Computed values

HSE06 gives a (100)-oriented surface of tetragonal Cs2SnCl4Br2 (space group I4/mmm, No. 139) (11.3 Å film) an electron affinity of 4.12 eV.

PBEsol+D3(BJ) predicts that a freestanding sheet of monoclinic InGeS3 (space group C2/m, No. 12) (1 layer) has an electron affinity of 4.56 eV.

rVV10 predicts that a freestanding sheet of rhombohedral SnGeO3 (space group R-3, No. 148) (1 layer) has an electron affinity of 2.34 eV.

HISS gives a (101)-oriented surface of tetragonal scheelite bismuth vanadium tetraoxide (space group I41/a, No. 88) (14.0 Å film) an electron affinity of 3.13 eV.

HISS gives a slab cut parallel to the (001) plane of AuBiTe (about 10 Å thick (on the ordered crystal's own axes), with In for the outermost Bi) an electron affinity of 4.73 eV.

PBEsol gives a (111)-oriented surface of cubic Sc2CrH6 (space group Fm-3m, No. 225) (15.0 Å film) an electron affinity of 2.37 eV.

HSE06 gives a (100)-oriented surface of monoclinic sodium carbodiimide (space group C2/m, No. 12) (7.1 Å film) an electron affinity of 1.45 eV.

r²SCAN predicts that a (100)-oriented surface of tetragonal YAgSe2 (space group P-421m, No. 113) (16.6 Å film) has an electron affinity of 4.48 eV.